Simulation summary

[PBEsol] C4RuSc3 in Immm, #71, -3% biaxial strain in the (001) plane, other dimensions held: avg. NN distance r_NN = 1.843 Å, smallest first-neighbour distance of carbon = 1.413 Å, maximum first-shell bond length around carbon = 1.413 Å
[PBEsol] InSbTe2 in I4/mcm, #140, on the lattice of InGaTe2: avg. NN distance r_NN = 3.100 Å, average distance from the Sb site to its 4 nearest neighbors = 3.020 Å
[r²SCAN] Chevrel-phase BaMo6S8, -1.5% biaxial strain in the (0001) plane, other dimensions held: avg. NN distance r_NN = 2.450 Å, smallest first-neighbour distance of barium = 2.989 Å, maximum first-shell bond length around barium = 3.190 Å
[r²SCAN] Ga2O3 in R3m, #160, on the lattice of Al2O3: avg. NN distance r_NN = 1.864 Å, average distance from the Ga site to the atoms in its nearest-neighbour shell = 1.904 Å
[PBEsol] In3N5Y2 in R-3m, #166, on the lattice of Y2Sc3N5: avg. NN distance r_NN = 2.311 Å, average distance from the In site to its 6 nearest neighbors = 2.308 Å
[LDA] NbO4Ru in Cmmm, #65, +3.6% uniaxial strain along [100], other dimensions held: avg. NN distance r_NN = 2.000 Å, smallest first-neighbour distance of ruthenium = 1.988 Å, maximum first-shell bond length around ruthenium = 2.017 Å
[LDA] InN3Sc2 in P-3m1, #164, +3% biaxial strain in the (0001) plane, other dimensions held: avg. NN distance r_NN = 2.272 Å, smallest first-neighbour distance of nitrogen = 2.253 Å, maximum first-shell bond length around nitrogen = 2.333 Å
[r²SCAN] GeP, ultrathin sheet, -0.5% biaxial strain in its plane: avg. NN distance r_NN = 2.335 Å, height difference Δz between the highest and lowest atoms = 4.912 Å, smallest first-neighbour distance of phosphorus = 2.329 Å, maximum first-shell bond length around phosphorus = 2.367 Å
[PBE] Cu3Pd3Sn2 in R-3m, #166, on the lattice of Ni3Cu3Sn2: avg. NN distance r_NN = 2.560 Å, average distance from the Pd site to its 8 nearest neighbors = 2.649 Å
[r²SCAN] La2NbO8Ta in C2, #5, -2.25% biaxial strain in the (100) plane, other dimensions held: avg. NN distance r_NN = 1.975 Å, smallest first-neighbour distance of tantalum = 1.867 Å, maximum first-shell bond length around tantalum = 1.932 Å
[PBEsol] A15 V3Si in Pm-3n, +3% biaxial strain in the (001) plane, other dimensions held: avg. NN distance r_NN = 2.406 Å, smallest first-neighbour distance of silicon = 2.630 Å, maximum first-shell bond length around silicon = 2.665 Å
[PBE] Mn3Co2O5 in R-3m, -2.25% biaxial strain in the (11-20) plane, other dimensions held: avg. NN distance r_NN = 2.103 Å, smallest first-neighbour distance of manganese = 2.083 Å, maximum first-shell bond length around manganese = 2.215 Å
[PBE] ordered GaAs0.25Sb0.75 in Amm2, #38, +1% uniaxial strain along [010], other dimensions held: avg. NN distance r_NN = 2.606 Å, smallest first-neighbour distance of arsenic = 2.552 Å, maximum first-shell bond length around arsenic = 2.590 Å
[PBEsol] BiCuInNi2 in P3m1, #156, on the lattice of Ni2AuInBi: avg. NN distance r_NN = 2.563 Å, average distance from the Cu site to its 12 nearest neighbors = 2.857 Å
[PBE] BaSrTa2O6 in Amm2, on the lattice of BaSrRu2O6: avg. NN distance r_NN = 2.146 Å, average distance from the Ta site to its 6 nearest neighbors = 2.065 Å
[PBE] AlIn6Sb7 in R3, #146, -3.6% biaxial strain in the (0001) plane, other dimensions held: avg. NN distance r_NN = 2.740 Å, smallest first-neighbour distance of aluminum = 2.644 Å, maximum first-shell bond length around aluminum = 2.668 Å
[PBE] Cr3HfN5Zr in Imm2, #44, on the lattice of HfZrTi3N5: avg. NN distance r_NN = 2.151 Å, average distance from the Cr site to its 6 nearest neighbors = 2.173 Å
[PBEsol] AgAuBiCu in P3m1, #156, on the lattice of AgAuCuSn: avg. NN distance r_NN = 2.686 Å, average distance from the Bi site to its 12 nearest neighbors = 2.992 Å
[PBEsol] anatase-type O2Sn, -3% uniaxial strain along [110], other dimensions held: avg. NN distance r_NN = 2.036 Å, smallest first-neighbour distance of tin = 2.036 Å, maximum first-shell bond length around tin = 2.082 Å
[LDA] Cs2CdSe2O6 in R-3m, on the lattice of Rb2CdSe2O6: avg. NN distance r_NN = 1.970 Å, average distance from the Cs site to its 9 nearest neighbors = 3.011 Å
[PBE] Ta4NbC5 in I4/mmm, +1.2% shear strain between [001] and [110]: avg. NN distance r_NN = 2.232 Å, smallest first-neighbour distance of niobium = 2.240 Å, maximum first-shell bond length around niobium = 2.248 Å
[PBEsol] ordered W0.5Mo0.5Al5 in P312, #149, +3.38% shear strain between [11-20] and [1-100]: avg. NN distance r_NN = 2.733 Å, smallest first-neighbour distance of aluminum = 2.725 Å, maximum first-shell bond length around aluminum = 2.913 Å
[r²SCAN] ordered Hf0.75Zr0.25O2 in Amm2, #38, +2% uniaxial strain along [001], other dimensions held: avg. NN distance r_NN = 2.050 Å, smallest first-neighbour distance of zirconium = 2.064 Å, maximum first-shell bond length around zirconium = 2.067 Å
[PBE+D3(BJ)] Hg3S2Se in C2, #5, +2% biaxial strain in the (001) plane, other dimensions held: avg. NN distance r_NN = 2.420 Å, smallest first-neighbour distance of sulfur = 2.388 Å, maximum first-shell bond length around sulfur = 2.413 Å
[r²SCAN] NiRu2Si6 in I4/mmm, #139, on the lattice of Co2NiSi6: avg. NN distance r_NN = 2.288 Å, average distance from the Ru site to its 8 nearest neighbors = 2.334 Å
[PBEsol] BePPr3S4 in P-43m, #215, on the lattice of BePr3PSe4: avg. NN distance r_NN = 2.507 Å, average distance from the S site to the atoms in its nearest-neighbour shell = 2.152 Å
[PBEsol] ordered PbGe0.5Si2.5 in Cm, #8, on the lattice of Sn2GeSi5: avg. NN distance r_NN = 2.434 Å, average distance from the Pb site to its 4 nearest neighbors = 2.655 Å
[PBEsol] ordered TiSe1.5S0.5, ultrathin sheet: avg. NN distance r_NN = 2.478 Å, height difference Δz between the highest and lowest atoms = 3.162 Å, unit cell dimension a = 6.855 Å, average distance from the Ti site to its 6 nearest neighbors = 2.501 Å
[PBE] Cr2F4FeInO4, ultrathin sheet (remark: not the ground state): avg. NN distance r_NN = 2.009 Å, height difference Δz between the highest and lowest atoms = 4.445 Å, unit cell dimension a = 3.949 Å, lattice parameter b = 6.207 Å, average distance from the F site to its 2 nearest neighbors = 2.013 Å
[PBEsol] MnNbP2 in P-3m1, #164, on the lattice of MnVP2: avg. NN distance r_NN = 2.275 Å, average distance from the Nb site to its 6 nearest neighbors = 2.443 Å
[PBE] Ba2O6SnTi in P4/mmm, #123, +3% uniaxial strain along [100], other dimensions held: avg. NN distance r_NN = 2.204 Å, smallest first-neighbour distance of titanium = 1.967 Å, maximum first-shell bond length around titanium = 2.121 Å
[PBEsol] MoO9ReW in P2/m, #10, on the lattice of CrWMoO9: avg. NN distance r_NN = 1.859 Å, average distance from the Re site to its 6 nearest neighbors = 1.846 Å